formula; symmetry; theory; compression modulus [GPa]
CdZn2S2Se; R3m; PET-OMAD-S (machine-learned potential); 64
HfTiSi; P4/nmm; HISS; 128
Mg₅Zr₄; I4/mmm; DFT-PBEsol; 59
Rb3ClBr2; P-3m1; SevenNet-l3i5 (machine-learned potential); 10
IrCoCu2Al6; P3m1; MACE-MPA-0 (machine-learned potential); 135
NiWP₂; P6₃/mmc; PET-OMat-S (machine-learned potential); 162
zinc blende ZnPo; -; DFT (LDA); 43
Pb₂Cd₃SnS₆; P3m1; DFT-PBEsol; 71